Computed values

At the hybrid DFT (HSE06) level, a (11-20)-oriented surface of trigonal CsKZn2As2 (cesium potassium zinc arsenide) [#164] (10.5 Å thick layer) shows an average distance from each atom to its closest neighbor of 2.735 Å, a height difference between the highest and lowest nuclei in the film of 9.843 Å and a minimum nearest-neighbour distance of 2.301 Å.
According to r2SCAN+D3(BJ)-ATM, a neutral Se monovacancy (VSe) (site 2 of 2) in monoclinic yttrium(III) selenide [#12] (periodic cell with 30 atoms) (remark: doubtful: the moment doesn't fit the electron count, so bands are partly filled on this k-mesh) has a net spin magnetic moment per cell of 1.216 Bohr magnetons and a maximum local spin moment of 0.079 Bohr magnetons.
At the DFT (PBEsol) level, monoclinic intermetallic NbVAu10 [#12] (remark: not the ground state) shows a volume per atom of 16.9 Å³ per atom.
At the DFT (PBEsol) level, a neutral Al monovacancy (VAl) (site 2 of 2) in tetragonal intermetallic TiAgAl2 [#119] (periodic cell with 36 atoms) shows an average DOS within approximately ±0.4 eV of the Fermi level of 0.807 states/eV per atom.
At the N12 level, a Br dopant on a Te site (BrTe) in rock-salt gallium telluride (sublattice concentration 1/27) shows a ΔE_sub of -0.20 eV.
At the MACE-MPA-0 (machine-learned potential) level, a neutral Mg monovacancy (VMg) (site 2 of 2) in rhombohedral Mg2Cd4ZnSe7 (magnesium cadmium zinc selenide) [#160] (42-atom cell, chemical potentials of the pure elements) shows a ΔE_f of 3.70 eV.
At the DFT (r2SCAN) level, monoclinic AgAlSeSO8 [#8] shows a CBM effective mass of 0.58 m₀.
According to hybrid DFT (HSE06), Mn2ZrGe2 [I4/mmm] has an average DOS within approximately ±0.2 eV of the Fermi level of 0.467 states/eV per atom, a spin polarisation in the vicinity of the Fermi level of -51.56 % and a maximum local spin moment of 3.669 Bohr magnetons.